Simulation summary

Formula & Space group & Functional & Result \\
\hline
La$_{2}$Th$_{3}$Ge$_{3}$C(11-22) & P6$_{3}$/mcm & r²SCAN & work function 2.90 eV \\
Mg$_{3}$In$_{4}$Ga(112) & I4/mmm & r²SCAN & work function 3.84 eV \\
KLa$_{6}$Hf$_{10}$Se$_{6}$S$_{20}$ & C2/m & r²SCAN & bulk modulus 35 GPa \\
Nd$_{2}$NiSn & Cmcm & GGA-PBEsol & density 8.10 g/cm³; energy above competing phases 78 meV/atom; states at Fermi level 0.91 per eV per atom \\